DFT results

compound  symmetry  functional  remark  formation energy [eV/atom]
NaGaSe2  I-42d  MACE-MPA-0 (machine-learned potential)  -  -0.87
Sc3Co2RhPt6  C2/m  r2SCAN  -  -0.91
AgCd2AlS4  I-42m  r2SCAN  -  -0.88
Sc4AgZn2Al  R-3m  LDA  doubtful: it includes the strain energy of another functional's geometry  -0.40
Hf3ZrSe6Te2  Cm  r2SCAN  doubtful: it includes the strain energy of another functional's geometry  -1.41
Ca6PdAu5  Cmmm  r2SCAN+SOC  doubtful: it includes the strain energy of another functional's geometry  -0.80
La2CuPd5Al  Cm  PET-OMat-S (machine-learned potential)  -  -0.75
Mg2Rh2Al  P4/mbm  LDA  doubtful: it includes the strain energy of another functional's geometry  -0.60
Mo2NbVSe8  Pmm2  rVV10  -  -0.64
Zr3RuRh2  P-3m1  PET-OMAD-S (machine-learned potential)  -  -0.71
Fe4Cu2Al3Ga3  I4/mmm  r2SCAN  doubtful: it includes the strain energy of another functional's geometry  -0.05
LuScFe4C4  F222  SOGGA11  -  -0.48